{"formula": "free-standing 2H-WSe₂ monolayer with La at the W site", "xc": "rev-vdW-DF2", "remark": "a lower bound, as the guest's own compounds aren't counted; not checked against measurements", "formation energy when neutral (W-rich, with La from double-hcp La) [eV]": 1.15, "formation energy when neutral (Se-rich, with La from double-hcp La) [eV]": -0.33}